{"formula": "Zn4SSeTe2", "sg": "Amm2", "xc": "PBEsol", "lowest optical phonon frequency at Γ (imaginary shown as negative) [1/cm]": 43.51}
{"formula": "Sn6SiO8", "sg": "F-43m", "xc": "MACE-MPA-0 (machine-learned potential)", "enthalpy of formation [eV/atom]": -1.74}
{"formula": "Bi2Ba2S5", "sg": "C2/m", "xc": "r2SCAN", "directionally averaged hole effective mass (harmonic mean) [m0]": 0.366}
{"formula": "ZnHf2N", "sg": "R-3m", "case": "+1.2% biaxial strain in the (0001) plane", "xc": "optB86b-vdW", "electronic density of states near the Fermi level (within about 0.2 eV) [states/eV per atom]": 0.403, "total energy per atom referenced to zero strain [meV per atom]": 3.612, "average in-plane stress (σ_xx + σ_yy)/2 (tensile > 0) [GPa]": 3.215}